Compound  Symmetry  Case  Theory  Remark  Result
fluorinated α-Al2O3 (0001) surface with an F coverage of 15.3 nm⁻²  -  ligand transfer F* + Si(CH3)3(NMe2) → NMe2* + SiF(CH3)3, which hands NMe2 to a top Al atom (originally bonded to 3 O and 3 F), A = 1.37 nm² per surface cell  ωB97M-V//r2SCAN+rVV10  not checked against measurements  E_ads before reaction (negative = bound) -0.54 eV; reaction energy from the separated reactants to the separated products, in the surface's lowest form found 0.82 eV
clean NiAl(110)  -  surface Ni atom (bonded to 6 Al and 4 Ni, and to C of the adsorbate; level with the adsorbate-free surface's top heavy atom) beside reacted CO2 (split into O (on Al and Ni) and CO (on Ni)), θ = 1.08 nm⁻²  r2SCAN+rVV10  other products may be lower  min. Ni-Al bond distance 2.41 Å; max. Ni-Al bond distance 2.65 Å; smallest bonded Ni–Ni distance 2.73 Å; maximum Ni–Ni bond length 3.04 Å; length of the Ni-C bond to the adsorbed species 1.76 Å
reaction Mo(C2H4)(CO)4(g) → Mo(CO)4(g) + C2H4(g)  -  -  r2SCAN-D4//ωB97X-D3(BJ)  not checked against measurements  bond dissociation energy at 0 K 1.33 eV
amorphous In-Ga-Zn oxide (In:Ga:Zn = 5:1:3)  -  In atom (bonded to 5 O and 1 H; to 6 O without the defect; 2.02 Å from the defect) at an O vacancy holding one H (charge -1; as H on metal; the missing O was bonded to 3 In and 1 Zn; nearest metals In at 1.9 Å, Zn at 2.3 Å, In at 2.3 Å, In at 2.5 Å and In at 3.7 Å)  r2SCAN meta-GGA  such values missed their lab check, which had only other elements; a learned potential made the glass; it may ionize in a larger cell; metals trap two of the electrons, and in HSE06 such forms are almost never as stable as charge +1  ¹¹⁵In C_Q 91 MHz; EFG tensor asymmetry 0.56
Ru(0001)-(2×2) with 0.25 ML of O in hcp sites  -  intact adsorbed WF6, θ = 0.99 nm⁻²  r2SCAN on r2SCAN+rVV10 geometries  partly dissociated, with a bond stretched by over 18%; a bond of the surface opens  work function (WF) of the surface with the adsorbed species 6.76 eV
the reaction MoCp2* → Mo(Cp)* + (Cp)* on Mo(110)  -  -  optB88-vdW//rev-vdW-DF2  the same calculation in rev-vdW-DF2 missed its lab check  E_TS − E_IS, with the adsorbed reactant as initial state 0.29 eV
gas-phase ion-pair formation e⁻ + SiCl2(OMe2) → SiCl2⁻ + Me2O⁺ + e⁻  -  -  ωB97M-V//ωB97X-D3(BJ)  not checked against measurements  minimum energy thermochemically required for the reaction at 0 K 9.32 eV
SiO2 (silicon dioxide)  P3_121  α-quartz, uniaxial compression along [2-1-10], all other stress components relaxed  RPBE  not checked against measurements  compressive σ_ideal (Cauchy stress, first peak) 14.8 GPa; compressive strain (L_0 − L)/L_0 at the stress peak 20 %
monoclinic hafnium dioxide  -  N_i-Nb_Hf complex, defect charge +4, C1 point symmetry  HSE06 at r2SCAN's lattice  -  mean N–O distance (defect N to 3 O neighbours) 1.399 Å
AlAs (aluminium arsenide)  -  Fe_Al center, neutral defect with 5 unpaired electrons, concentration 1 × 10²⁰ cm⁻³  r2SCAN + T-matrix and Boltzmann transport  this method missed its lab check; leaves out scattering by the defect's spin or reorientation  mean phonon relaxation rate due to defect scattering at 0.5 THz 0.011 ns⁻¹; mean phonon relaxation rate due to defect scattering at 1 THz 0.19 ns⁻¹; mean phonon relaxation rate due to defect scattering at 1.5 THz 1.2 ns⁻¹; mean phonon relaxation rate due to defect scattering at 2 THz 6.1 ns⁻¹; mean phonon relaxation rate due to defect scattering at 3 THz 38 ns⁻¹; mean phonon relaxation rate due to defect scattering at 4 THz 37 ns⁻¹
the gas-phase reaction TaF4(NMe2) → TaF3(NMe2) + F  -  -  a collision-limit estimate on CCSD(T)//PBE0-D3(BJ)  not checked against measurements  log10(k∞,max/s⁻¹) at 200 °C -48.3; log10(k∞,max/s⁻¹) at 300 °C -36.8; log10(k∞,max/s⁻¹) at 400 °C -28.8
Mo(NMe2)4 adsorbed on Si(100)-(2×1), with one OH and one H on each dimer, and every OH on the same side of the row  -  not dissociated, surface concentration 0.85E14 cm-2  r2SCAN+rVV10  not checked against measurements; the gap nearly closes, so it's sensitive to the cell and method  adsorption energy (negative if bound) -0.87 eV
Ir (iridium)  Fm-3m  Ar solute substituting for Ir at the edge dislocation with Burgers vector 1/2⟨110⟩, b = 1/2⟨110⟩, line direction ⟨112⟩, slip plane (111), defect spacing of 9.4 Å along the line  GGA-PBEsol  -  shortest interatomic distance to Ar in the bulk crystal 2.77 Å; Löwdin charge of Ar in the bulk 0.31 e
amorphous-phase Y2O3  -  reaction Y-O + HF → Y-F + H-O of one molecule with one Y-O bond, at one representative 2.19 Å Y–O bond, attacked Y coordinated by 6 O, leaving O by 4 Y at 107°, 110° and 133° to that bond  PBE0-D3(BJ) on r2SCAN+rVV10 geometries  a learned potential made the glass  computed electronic gap of the cell at k = 0 before the gas molecule enters 5.94 eV
surface step Ta(C2H5)Cl4* + H* ⟶ TaCl4* + C2H6* on Al3Ta(110) terminated by Al  -  -  RPBE//rev-vdW-DF2  this method puts whole depositions too far uphill; the program warned about an electronic state  reaction energy relative to isolated adsorbed species, without coadsorbate interactions -1.67 eV
Cl substituting for Al at the metastable form of the coincidence interface of Al-terminated θ-CuAl2(001) with Ta-terminated WC-type TaN(0001)  -  one solute atom per 1.08 nm², matched at 3:15 surface cells, rotated by 15°, TaN strained by 0.1% and -3.7%  GGA-PBEsol  not checked against measurements; an idealized interface, with no sites tried inside the TaN; the clean interface may be only metastable  energy of the solute at its most stable segregation site minus that on a substitutional site in bulk CuAl2 -0.87 eV
wurtzite GaN co-doped with Zn (25% of cation sites) and Si (25% of cation sites)  -  stress-free, one Ga24Zn12Si12N48 SQS, homogeneous ferroelectric reversal along the path through the layered-hexagonal nonpolar reference  r2SCAN+rVV10  -  volume per cation at the transition state 21.27 Å³; c/a ratio at the saddle point 1.427; computed band gap (at the transition state) 1.47 eV
the fifth intermediate in the aqueous cleavage of the Si-N bond of Si(NH2)3-NHSi(OH)3 (a cluster model of silicon nitride) by acid hydrolysis with H3O⁺  -  3 further explicit waters, etchant at 1 mol/L, associative path; at this point: adduct  ωB97M-V/SMD//B3LYP-D4  -  Wiberg bond order between the central Si and the leaving N 0.41; IAO charge on the central Si atom 1.74 e; leaving-nitrogen IAO charge -0.96 e; Wiberg bond order of the new Si–O bond 0.70
H-capped InP(001)-2×2  -  neutral Zn atom on In's site, one H per dimer, 1.39 nm² cell  HSE06-D3(BJ)//r2SCAN+rVV10  r2SCAN+rVV10 missed its lab check; a carrier lies partly on the slab's underside; its electronic state is in doubt  segregation energy from the tenth atomic layer to the second atomic layer (negative if favourable) -0.16 eV; segregation energy from the tenth atomic layer to the fourth atomic layer (negative if favourable) -0.18 eV; segregation energy from the tenth atomic layer to the sixth atomic layer (negative if favourable) -0.04 eV; segregation energy from the tenth atomic layer to the eighth atomic layer (negative if favourable) -0.03 eV
an isolated pair of neutral Se and Xe atoms  -  lowest electronic state found, relative to the separate atoms  scalar-relativistic PBE0  not checked against measurements  interaction energy at a separation of 1.3 Å 71.18 eV; interaction energy at a separation of 1.4 Å 48.63 eV; interaction energy at a separation of 1.5 Å 32.94 eV; interaction energy at a separation of 1.6 Å 22.09 eV; interaction energy at a separation of 1.8 Å 9.600 eV; interaction energy at a separation of 2 Å 3.984 eV
Ge (germanium)  Fd-3m  K_i at the (111) ESF, charge state +1, relative to its most stable bulk site  HSE06 on r2SCAN geometries (VASP)  not checked against measurements  segregation energy at a site with 10 germanium neighbours, 0.4 Å from the fault centre -0.021 eV; segregation energy at a site with 6 germanium neighbours, 3.3 Å from the fault centre -1.267 eV
Mg–Fe pair (neutral atoms, isolated)  -  lowest potential curve found, separated-atom asymptote set to zero  scalar-relativistic PBE0  not checked against measurements  interaction energy at a separation of 0.15 Å 10627.8 eV; interaction energy at a separation of 0.2 Å 6055.5 eV; interaction energy at a separation of 0.25 Å 3829.6 eV; interaction energy at a separation of 0.3 Å 2583.0 eV; interaction energy at a separation of 0.35 Å 1740.0 eV; interaction energy at a separation of 0.4 Å 1201.6 eV
Ni impurity at the Σ5 (210)[001] symmetric tilt grain boundary in face-centered cubic Rh  -  areal solute density 1/0.81 nm⁻²  r2SCAN meta-GGA  this method missed its lab check  impurity segregation energy from substitutional solution in bulk rhodium, energetically most favourable site (negative if bound) -0.19 eV
perovskite SrTiO3 with 5 Sn for Ti in 8 formula units  -  one quasi-random cell, stress-free, space group P1, pseudocubic axes a ≤ b ≤ c  PBEsol on r2SCAN+rVV10 geometries  not checked against measurements; its symmetry isn't settled  mean Z*_aa(Sr) 2.51 e; mean Born charge of strontium in the b direction 2.54 e; average Born effective charge of Sr along the c axis 2.58 e; mean Z*_aa(Ti) 6.24 e; mean Born charge of titanium in the b direction 6.23 e; average Born effective charge of Ti along the c axis 5.79 e
the gas-phase ligand exchange Al(CH3)3 + BH3 → AlH(CH3)2 + BH2CH3  -  -  ωB97X-D3(BJ)  -  distance between the Al and C atoms of the reacting bond in the first reactant 1.96 Å; first-reactant Mayer bond order for the Al–C bond that undergoes reaction 1.05; atomic charge of Al in the first reactant from Hirshfeld population analysis 0.59 e; length of the reacting B–H bond in the second reactant 1.20 Å; BO_Mayer(B–H) of the reacting bond in reactant 2 0.98; q_Hirshfeld(B) in reactant 2 0.18 e
gaseous (diethylamino)trimethylsilane (SiMe3(NEt2))  -  C atom (bonded to 3 H and Si; one of 3 alike), one molecule in free space  r2SCAN on r2SCAN+rVV10 geometries  -  atoms-in-molecules (AIM) charge on C in the ground state -0.74 e; Bader charge on core-ionised C, counting the hole's positive charge -1.39 e; max–min spread in initial-state C 1s chemical shifts among like atoms 0.14 eV
amorphous InGaZnO_x (In/Ga/Zn molar ratio 5/1/6)  -  Zn atom (neighbours O at 1.94, 1.96, 1.98 and 2.06 Å; nearest metal Zn at 2.92 Å; 2.43 Å from the defect) at interstitial H (charge +1; as a hydroxyl; nearest metals Zn at 2.4 Å, Zn at 2.5 Å, In at 2.5 Å, Zn at 2.5 Å and Ga at 2.6 Å)  LAK ΔSCF on r2SCAN geometries  not checked against measurements; a learned potential made the glass; without the cell's charged background, about 0.2 eV higher per unit of positive charge  ΔBE(Zn 2p) relative to the Zn mean in the defect-free film 0.40 eV
H-covered 4H-SiC(11-20)  -  reaction NH2(g) + H* → NH3(g) (abstraction by a radical) at a surface Si atom, 1.07 nm² cell  rev-vdW-DF2//r2SCAN+rVV10  r2SCAN+rVV10 missed its lab check on barriers; no saddle was found  overall activation energy, largest rise from any state to a later one, with desorption included 0.21 eV
GaN (gallium(III) nitride)  -  V_Ga-Zr_Ga complex, at the energy minimum of the migration path  GGA-PBEsol  a rival form or path lies close; not checked against measurements  P_min (q = -2, E_F at VBM), lowest principal value of the elastic dipole tensor P_ij (P > 0 for expansion) 0.2 eV; intermediate principal value of the elastic dipole tensor (positive = expansive) for charge state -2, Fermi level at the VBM 11.1 eV; largest eigenvalue of the defect force-dipole tensor at charge -2, with the Fermi level at the valence band edge (positive when the defect expands the lattice) 12.5 eV
one V atom on free-standing monolayer h-BN with a four-atom hole (one B and its three neighbours)  -  where it lands, in a periodic sheet of 68 atoms  HSE06+rVV10 on r2SCAN+rVV10 geometries  -  absolute HOMO level on the vacuum scale, atom side -3.98 eV; LUMO energy referenced to vacuum at the atom-bearing face -2.32 eV
β-Si3N4(0001) surface bearing 6.0 NH2 and 6.0 NH per nm², with adsorbed HfF4  -  not dissociated, surface concentration 0.67E14 cm-2  rev-vdW-DF2//r2SCAN+rVV10  not checked against measurements  adsorption energy (negative if bound) -1.32 eV
the gas-phase dissociation SiH3(hmds) → SiH3 + hmds  -  hmds: bis(trimethylsilyl)amido  ωB97M-V//ωB97X-D3(BJ)  not checked against measurements  bond dissociation energy at 0 K 4.63 eV